Within r2SCAN meta-GGA, a vacancy of O next to a vacancy of Y in cubic Y2O3 [Ia-3] is found to have a lowest total energy found for defects 4.97 Å apart minus that of the nearest pair in the -1 charge state of 1.48 eV and a lowest total energy found for defects 5.23 Å apart minus that of the nearest pair in the -1 charge state of 1.07 eV. Within r2SCAN meta-GGA, the complex formed by a Mg-for-Ga substitution and a P-for-N substitution (Mg_Ga–P_N) in hexagonal gallium nitride (remark: Mg_Ga–P_N can rearrange into a lower defect) is found to have a lowest total energy found for defects 3.23 Å apart minus that of the nearest pair in the -1 charge state of -0.50 eV, a lowest total energy found for defects 3.73 Å apart minus that of the nearest pair in the -1 charge state of -0.36 eV, a lowest total energy found for defects 3.74 Å apart minus that of the nearest pair in the -1 charge state of -0.33 eV and a lowest total energy found for defects 4.54 Å apart minus that of the nearest pair in the -1 charge state of -0.28 eV.